First-principles data

MACE-MPA-0+D3(BJ) (machine-learned potential) predicts that Bi substituting for Se (site 3 of 4) in Ga8Te3Se4S (P1) (1 in 8) has an energy of substitution of 1.80 eV. rev-vdW-DF2 gives Te substituting for P in chalcopyrite CdGeP2 (I-42d) (1 in 16) (remark: doubtful: it includes the strain energy of another functional's geometry) an energy of substitution of 0.91 eV. PET-OMat-S (machine-learned potential) predicts that an In substitutional on Ge (In<sub>Ge</sub>) in Ba<sub>2</sub>GeAs<sub>2</sub> (P2<sub>1</sub>/c, #14) (substituted fraction x = 1/8) has an energy of substitution of 0.23 eV. PET-OMat-S (machine-learned potential) predicts that As substituting for Te in Mg2CdHgTe4 (I-4) (1 in 16) has an energy of substitution of 1.15 eV. r²SCAN+rVV10 gives an I substitutional on Se (I<sub>Se</sub>) in Bi<sub>3</sub>SbSeTe<sub>5</sub> (R3m, #160) (substituted fraction x = 1/4) (remark: doubtful: it includes the strain energy of another functional's geometry) an energy of substitution of 0.34 eV. MACE-MPA-0 (machine-learned potential) predicts that Si substituting for Al (site 3 of 4) in ScHf3Al8 (P3m1) (1 in 24) has an energy of substitution of 0.15 eV. HSE gives Bi substituting for Nb in NbSi4C5 (P3m1) (1 in 7) an energy of substitution of 3.59 eV. DFT-LDA predicts that a Ge substitutional on Ru (Ge<sub>Ru</sub>) in Al<sub>3</sub>Ru<sub>2</sub> (I4/mmm, #139) (substituted fraction x = 1/10) (remark: doubtful: it includes the strain energy of another functional's geometry) has an energy of substitution of 2.37 eV. GGA-PBEsol predicts that a Br substitutional on Te (Br<sub>Te</sub>) (site 1 of 2) in Pb<sub>5</sub>SSe<sub>2</sub>Te<sub>2</sub> (Fmm2, #42) (substituted fraction x = 1/6) (remark: doubtful) has an energy of substitution of -0.52 eV. MACE-MPA-0 (machine-learned potential) gives I substituting for Se in Cu2HgGeS2Se2 (C2) (1 in 8) an energy of substitution of 0.48 eV. GGA-PBEsol gives a Si substitutional on Ga (Si<sub>Ga</sub>) (site 2 of 4) in Ga<sub>2</sub>InAsSb<sub>2</sub> (P3m1, #156) (substituted fraction x = 1/12) (remark: doubtful) an energy of substitution of 1.06 eV. optB88-vdW predicts that Cu substituting for Cd (site 3 of 3) in CdHgTe2 (P3m1) (1 in 9) (remark: doubtful: it includes the strain energy of another functional's geometry) has an energy of substitution of 1.04 eV. HSE gives Mn substituting for Fe in FeAl6 (Cmcm) (1 in 4) an energy of substitution of 0.56 eV. HSE predicts that a Cu substitutional on Rh (Cu<sub>Rh</sub>) (14-fold site) in Rh<sub>5</sub>FeTi<sub>2</sub>B<sub>2</sub> (P4/mbm, #127) (substituted fraction x = 1/20) (remark: doubtful: it includes the strain energy of another functional's geometry) has an energy of substitution of 1.66 eV. AM05 gives a Hg substitutional on Cd (Hg<sub>Cd</sub>) in cinnabar-type CdTe (P3<sub>1</sub>21, #152) (substituted fraction x = 1/12) (remark: doubtful: it includes the strain energy of another functional's geometry) an energy of substitution of 0.46 eV. DFT-LDA predicts that a Mg substitutional on Na (Mg<sub>Na</sub>) in Cu<sub>3</sub>Na<sub>2</sub>KP<sub>2</sub> (R-3m, #166) (substituted fraction x = 1/8) (remark: doubtful: it includes the strain energy of another functional's geometry) has an energy of substitution of 0.45 eV. vdW-DF-C09 predicts that a Ti substitutional on Cr (Ti<sub>Cr</sub>) in TaCrCa<sub>2</sub>O<sub>6</sub> (C2/m, #12) (substituted fraction x = 1/4) (remark: not the ground state; doubtful: it includes the strain energy of another functional's geometry) has an energy of substitution of -2.64 eV. r²SCAN+D3(BJ) gives N substituting for O (4-fold site) in NaBiZr2O6 (R3) (1 in 18) an energy of substitution of 5.15 eV. HSE gives a W substitutional on Mo (W<sub>Mo</sub>) in CuMoNb<sub>2</sub> (P4/mmm, #123) (substituted fraction x = 1/8) an energy of substitution of 0.28 eV. HSE gives a P substitutional on B (P<sub>B</sub>) in Ru<sub>5</sub>Nb<sub>3</sub>B<sub>2</sub> (P4/mbm, #127) (substituted fraction x = 1/8) (remark: doubtful) an energy of substitution of 0.74 eV. GGA-PBEsol gives Fe substituting for Cu in Hf3Cu2Zn3 (P-62m) (1 in 6) an energy of substitution of -0.72 eV. r²SCAN+rVV10 gives Fe substituting for Sc in thortveitite (Sc2Si2O7) (C2/m) (1 in 8) an energy of substitution of 6.18 eV. DFT-LDA predicts that a Sn substitutional on As (Sn<sub>As</sub>) in CsCl-type UAs (substituted fraction x = 1/16) has an energy of substitution of 1.84 eV. r²SCAN predicts that Si substituting for Ir in BaIr2 (P4332) (1 in 16) has an energy of substitution of -0.94 eV.